First-principles data

When a Br_C center in β-SiC (1E20 defects/cc, defect charge +3, free-carrier scattering off) is calculated with HSE06 (partly with r²SCAN force constants) + T-matrix and Boltzmann transport (remark: the same calculation in r2SCAN missed its lab check on dopants that give free carriers; the defect's scattering is probably a little low; may not be converged in the phonon mesh; from a small supercell, whose images affect the defect strongly), the relative lowering of the 300 K lattice thermal conductivity is 62 % and the increase in thermal resistivity at room temperature is 3.0 m K/kW.